First-principles data

LaAuSn in P63mc, on the lattice of SmAuSn; PBEsol; mean NN distance: 2.898 Å; La-site bond length averaged over the 14 nearest neighbours: 3.371 Å
Cd2SO in No. 123; r2SCAN; formation energy per atom: -0.8 eV per atom
Ca2NaSb3O10 in No. 123; r2SCAN; formation energy per atom: -1.9 eV per atom
Al4TeSe2S in No. 156, -0.8% strain applied along the [1-100] axis; SevenNet-l3i5+D3(BJ) (machine-learned potential); ΔE vs. the undeformed cell: 0.301 meV atom⁻¹; axial stress under uniaxial loading (tensile positive): -0.473 GPa
LiYTe2 in R-3m; PET-OMat-S (machine-learned potential); frequency of the lowest Γ-point optical mode (negative values denote imaginary frequencies): 87.78 cm-1
Ga7Te10 in No. 155, -2.4% strain applied along the [1-100] axis; HSE06@PBE; calculated bandgap energy: 1.6 eV
GdCsGeSe4 in No. 19; PBE+U; average volume per atom: 33 Å^3/atom
W3ZrS8 in No. 25; GFN1-xTB (tight binding) (remark: doubtful: it relaxed to a cell whose proportions differ from the given one's by over 8%); frequency of the lowest Γ-point optical mode (negative values denote imaginary frequencies): 22.72 cm-1
tetragonal zirconium oxysulfide in No. 129, +2% strain applied along the [110] axis; HSE06@PBE; calculated E_g^dir: 1.847 eV
PtNi3GeSi3 in Pm, +1.5% uniaxial strain along [100]; PBE; electronic density of states near the Fermi level (within about 0.2 eV): 0.291 states/eV per atom
Pd3Ni3GeSi2 in P-6, +2.4% biaxial strain in the (0001) plane, other dimensions held; WC; electronic density of states near the Fermi level (within about 0.2 eV): 0.257 states/eV per atom
BiInNi4 in No. 187, under 8 GPa pressure; AM05; average volume per atom: 13 Å^3/atom
NaZnVO4 in Cmcm; LAK (remark: doubtful); electron effective mass m*: 3.78 mₑ
Al2GaAs3 in No. 156; PBEsol; calculated E_g^dir: 1.026 eV
CuFeI4 in Cm; LDA (remark: doubtful; without LO-TO splitting); highest-frequency Γ mode without LO–TO splitting: 204 cm-1
Fe3InO6 in No. 146; PET-OMat-S (machine-learned potential); bulk modulus K: 172 GPa
VP2 in C2/m; PBEsol; V-site bond length averaged over the 8 nearest neighbours: 2.436 Å
WVSb2 in No. 164; PBE; net magnetic moment μ: 0.2 μB/atom
AlGaP2 in No. 8; LDA; average volume per atom: 20 Å^3/atom
WO3 (tungsten trioxide) in No. 129; PBEsol; calculated E_g^dir: 0.542 eV [measured: WO3 (P21/c): smallest direct gap 3.5 eV (direct optical gap, photoelectrochemical)]
TiNb2Ta2C5 in No. 8; PBE; average volume per atom: 11 Å^3/atom
L10 MnGa in P4/mmm; PBE; frequency of the lowest Γ-point optical mode (negative values denote imaginary frequencies): 182.3 cm-1
GeSiO4 in No. 65, ε_biax = +3% in the (001) plane, all other strains zero; PBEsol; ΔE vs. the undeformed cell: 22.22 meV atom⁻¹; direction-averaged in-plane stress σ_ip (positive for tension): 13.00 GPa
Te2MoO9 in No. 164, under 3 GPa pressure; HSE06@PBE; calculated E_g^dir: 2.561 eV
Al3TiN4 in No. 215; r2SCAN; net magnetic moment μ: 0.1 μB/atom
Pb4Ta2O9 in P-3m1; PBE; formation energy per atom: -1.9 eV per atom
Al2AsSb in R3m; LDA; average volume per atom: 26 Å^3/atom
NbFeSn2O6 in No. 25; LDA; largest local spin magnetic moment μ_spin: 3.863 Bohr magnetons
AlNiFePt in No. 216; PET-OMat-S (machine-learned potential); frequency of the lowest Γ-point optical mode (negative values denote imaginary frequencies): 86.67 cm-1
Mn2CdGeO6 in No. 164; PBEsol; net magnetic moment μ: 0.7 μB/atom
SnZrSr2O6 in No. 87, (001) in-plane biaxial strain of +1.5%; PET-MAD-S 1.6 (machine-learned potential); ΔE vs. the undeformed cell: 5.370 meV atom⁻¹; direction-averaged in-plane stress σ_ip (positive for tension): 4.155 GPa
Al2TeSe in No. 187, sheared by +3% between the [11-20] and [0001] axes; PBEsol+D3; calculated E_g^dir: 1.057 eV